ZrZnCSe in P3m1 / vdW-DF / enthalpy of formation: -0.15 eV per atom
SrAl2PbO6 in Imm2 / MACE-MPA-0 (machine-learned potential) / enthalpy of formation: -2.44 eV per atom
Al2Ru4NbTi in R-3m / GGA-PBE / enthalpy of formation: -0.70 eV per atom
TaSbSe5 in I4mm / GGA-PBEsol / enthalpy of formation: 0.10 eV per atom
RhRu in C2/m / GGA-PBE / enthalpy of formation: 0.04 eV per atom
Cs4Ti2S5 in Cm / PET-OMat-S (machine-learned potential) / enthalpy of formation: -1.18 eV per atom
polar orthorhombic ZrO2 / GGA-PBE / enthalpy of formation: -3.42 eV per atom [observed: ZrO2 (phase not stated): formation enthalpy = -1097 kJ/mol (298 K)]
Ba2TiNbO6 in P4/mmm / SevenNet-0 (machine-learned potential) / enthalpy of formation: -2.97 eV per atom
AgPO2 in P4mm / LDA (remark: doubtful: it includes the strain energy of another functional's geometry) / enthalpy of formation: -0.75 eV per atom
ZrSi3C2Ge2 in P3m1 / r²SCAN / enthalpy of formation: 0.12 eV per atom
MgSrF4 in R-3m / GGA-PBE / enthalpy of formation: -3.70 eV per atom
PbSi5N8 in R-3m / r²SCAN / enthalpy of formation: -0.48 eV per atom
Ta2ZrSi6 in C222 / MACE-MPA-0 (machine-learned potential) / enthalpy of formation: -0.48 eV per atom
InTaB4 in Pmmm / GGA-PBEsol (remark: doubtful: it includes the strain energy of another functional's geometry) / enthalpy of formation: 0.12 eV per atom
CuGaS2 in P3m1 / PET-OMAD-S (machine-learned potential) / enthalpy of formation: -0.44 eV per atom
Cd3SSeTe in P3m1 / LDA / enthalpy of formation: -0.50 eV per atom
ordered TiSe0.5S0.5 in P-6m2 / GGA-PBE / enthalpy of formation: -1.26 eV per atom
Ti4LiTlO8 in F-43m / MACE-MPA-0 (machine-learned potential) / enthalpy of formation: -2.65 eV per atom
NbMo2TaS8 in P-6m2 / PET-OMat-S (machine-learned potential) (remark: doubtful: it includes the strain energy of another functional's geometry) / enthalpy of formation: -0.93 eV per atom
Ti2W2NiCu3 in I4mm / MACE-MPA-0 (machine-learned potential) / enthalpy of formation: 0.01 eV per atom
PbGe3 in P-4m2 / LDA / enthalpy of formation: 0.19 eV per atom
HfGeO4 in Cmmm / GGA-PBE / enthalpy of formation: -2.52 eV per atom
ordered Hf0.25Ti0.75O2 in P2 / GGA-PBEsol / enthalpy of formation: -3.27 eV per atom
Nb2HfGeO8 in Cm / SevenNet-0 (machine-learned potential) / enthalpy of formation: -2.52 eV per atom